Calculated properties

formula & space group & functional & remark & net magnetization [μB/atom] \\
\hline
Er6Ag2In & #71 & r2SCAN & 4f moments left out & 0.00 \\
Ba15SrO4F24 & Cm & PBE0 & - & 0.00 \\
In3PTe3 & #8 & r2SCAN & - & 0.00 \\
NiGaSn & F-43m & r2SCAN & - & 0.00 \\
Zr3WC4 & #221 & r2SCAN & - & 0.00 \\
Zr6PtPb2 & #189 & r2SCAN & - & 0.00 \\
GeSiSe3 & C2/m & optB86b-vdW & - & 0.00 \\
ZnInPSe & #160 & r2SCAN+rVV10 & - & 0.00 \\
Bi2MgS4 & #166 & HSE06+D3 & - & 0.00 \\
Al2Ge2O7 & P21/c & r2SCAN+rVV10 & - & 0.00 \\
LiCuIn2Te4 & #82 & HSEsol & - & 0.00 \\
CdZn3Se4 & #121 & r2SCAN+rVV10 & - & 0.00 \\